First-principles data

crystal; system; theory; remark; result
addition of H₂O to [GeF(OH)₄]⁻ with loss of H⁺ to form [GeF(OH)₅]²⁻ in aqueous media; -; DLPNO-CCSD(T)/CBS//B3LYP-D4 plus ωB97M-V/SMD solvation with no outer waters and a literature proton hydration energy; "the same calculation in ωB97M-V/SMD missed its lab check; the method's mean absolute error on like measurements is 4.4 log units"; pKa value at 25 °C 23.1
α-beryllium monoxide; P_O defect, chemical potentials referenced to the elemental phases; r2SCAN with HSE06 band edges; not checked against measurements; "defect formation energy with EF halfway between the VBM and CBM 11.24 eV; q minimizing the formation energy E_f(q) at EF = Eg/2 above the VBM -1 e"
B1 magnesium monoxide; Alᵢ defect; r2SCAN with HSE06 band edges; "a lower state may be missing; an unsure finite-size correction; such peaks were too low in GaN"; peak emission energy Eem for hole capture at charge +2 (if radiative) 1.90 eV
second transition state in the aqueous cleavage of the Zn-O bond of Zn(OH)(H2O)2-OZn(OH)(H2O)2 (a cluster model of an oxide of In, Ga, Zn or Sn, such as IGZO or ITO) by HO2⁻ (keeping its O-O bond); "3 further explicit waters, etchant at 1 mol/L, a path on which the metal first binds the new group; at this point: Zn-O breaks"; B3LYP-D4/C-PCM; -; "r(Zn–O_leaving) 2.856 Å; magnitude of the imaginary frequency ν‡ 64 cm⁻¹"
monoclinic (P21/c) HfO₂ with Gd on 12.5% and Ge on 6.25% of cation sites and compensating vacancies on 3.12% of O sites; no applied stress, one SQS realization with cell contents Hf₂₆Gd₄Ge₂O₆₂; HSE06 hybrid DFT; "not checked against measurements; a more distorted form of the stress-free monoclinic phase is lower; 4f levels left out"; calculated VBM–CBM gap (counting any defect levels) 5.26 eV
monoclinic (P21/c) ZrO2 with Ni on 6.25% of the cation sites and compensating vacancies on 3.12% of the O sites; stress-free, one quasi-random Zr30Ni2O62 cell; r2SCAN meta-GGA; not checked against measurements; calculated VBM–CBM gap (counting any defect levels) 2.23 eV
α-cristobalite SiO₂(101) surface with 4.9 single silanol groups per nm²; C atom (bonded to 3 H and 2 Al) of intact adsorbed Al2Me6, adsorbed at a surface density of 0.61 × 10¹⁴ per cm²; r2SCAN ΔSCF on r2SCAN+rVV10 geometries; "not checked against measurements; partly dissociated, with a bond stretched by over 18%"; "core-level C 1s binding-energy shift (relative to C bonded to 3 H and 2 Al in gaseous Al2Me6) -0.80 eV; initial-state part of the C 1s shift (relative to C bonded to 3 H and 2 Al in gaseous Al2Me6) -0.20 eV; final-state (screening) part of the C 1s shift (relative to C bonded to 3 H and 2 Al in gaseous Al2Me6) -0.60 eV"
HCl on the Si(100)-(2×1):F surface, one F on every dimer atom; associative (non-dissociative) adsorption at 0.85 nm⁻²; RPA+rSE@PBEsol//r2SCAN+rVV10; not checked against measurements; adsorption energy (negative if bound) -0.24 eV
clean (0001) surface of the β polymorph of Si₃N₄; "band of the rock of CH3 bonded to C (mixed with the rock of CH3 bonded to N; rock of CH2 bonded to C and N; the 2nd highest in wavenumber of 4 such; 3 modes per cell) at the reacting site after the step Hf(NEtMe)4 → Hf(NEtMe)3* + NEtMe*, lateral cell size 1.5 nm²"; rev-vdW-DF2; "such values missed their lab check in r2SCAN+rVV10; the product may have lower forms"; ω_harm (intensity-weighted mean) 1077 cm⁻¹
low-density amorphous InGaZnO₄ (5.53 g/cm³); "Zn atom (bonded to 5 O; 3.90 Å from the defect) at an O vacancy holding one H (charge -1; as H on metal; the missing O was bonded to 1 Ga and 3 Zn; nearest metals Zn at 2.0 Å, Ga at 2.2 Å, Zn at 2.5 Å, Zn at 2.5 Å and Zn at 2.7 Å)"; HSE06 on r2SCAN geometries; "such values missed their lab check; a learned potential made the glass; it may ionize in a larger cell; metals trap two of the electrons, and in HSE06 such forms are almost never as stable as charge +1"; nuclear quadrupole coupling constant C_Q of ⁶⁷Zn -27.6 MHz
Ir(111), with a quarter layer of O in fcc hollows (2×2); "C atom (in CH3; bonded to 3 H, and to Ir of the surface; one of 2 alike) of reacted InMe3 (split into CH3In (on Ir) and 2 × CH3 (on Ir)), coverage 0.98 per nm²"; RPBE ΔSCF on r2SCAN+rVV10 geometries; "its lab check passed, but had no case like this; other products may be lower"; BE(C 1s) relative to the Fermi edge with single-line experimental calibration 282.91 eV
the gas-phase reaction Mo(OtBu)6 → Mo(OtBu)5 + OtBu; -; ωB97M-V//PBE0-D3(BJ); not checked against measurements; "bond dissociation energy at 298 K (as an enthalpy) 181.8 kJ/mol; ΔG_rxn at 298 K and 1 bar 115 kJ/mol; ΔG_rxn at 500 K and 1 bar 70 kJ/mol; ΔG_rxn at 700 K and 1 bar 25 kJ/mol"
CH₂-bridged OSG (SiCOH) with CH₂ at 25% of the bridging sites (modeled as Si₃₂C₁₆O₄₈H₃₂); reaction Si-O + H2O → Si-OH + H-O of one molecule with one Si-O bond, lowest located in a site search for this bond type; PBE0-D3(BJ) on r2SCAN+rVV10 geometries; "the same calculation in r2SCAN+rVV10 missed its lab check on reaction energies; the glass is a bond-switching model"; reaction energy ΔE referenced to the isolated molecule and the bare glass, negative if favorable -0.34 eV
P42/nmc tetragonal ZrO₂, Mg on 9.38% of cation sites, compensating O vacancies on 4.69% of O sites; no applied stress, one SQS realization with cell contents Zr₂₉Mg₃O₆₁; r2SCAN meta-GGA; "the same calculation in r2SCAN+rVV10 missed its lab check; a more distorted form of the stress-free polar phase is lower"; relative energy with respect to the ferroelectric Pca2_1 phase -35.3 meV per formula unit
gaseous BBrI2; name: bromodiiodoborane; CCSD(T)//ωB97X-D3(BJ); -; vertical IP 9.47 eV
the gas-phase dissociative electron attachment e⁻ + CoMe(CO)3 → Co(CO)3 + CH3⁻; -; PBE0-D3(BJ)//ωB97X-D3(BJ); "not checked against measurements; the double hybrid and the other functionals disagree; a ground state's spin is unsure"; thermochemical reaction threshold ΔE(0 K) 1.63 eV